DFT results

| Crystal | System | Method | Strongest attractive force pulling the molybdenum atom back towards the surface [eV/Å] | Height gained by the molybdenum atom at the force maximum [Å] | Ejection angle from the surface normal as the Mo clears the surface [°] | Kinetic energy of Mo parallel to the surface at the moment of escape [eV] | Kinetic energy Ek of the slab as the molybdenum atom comes free of the surface [eV] | Δr_max of the slab atoms as the ejected Mo comes clear [Å] |
|---|---|---|---|---|---|---|---|---|
| bare Mo(100) | recoil ejection of Mo from the surface, kick 25° from the outward normal at a random open azimuth to the Mo atom, which has 9 Mo-Mo bonds to the surface and is outermost, 0.79 nm² cell at 0 K, one trajectory after a recoil of 8.699 eV | r2SCAN molecular dynamics | 3.56 | 0.52 | 70 | 1.92 | 0.23 | 0.44 |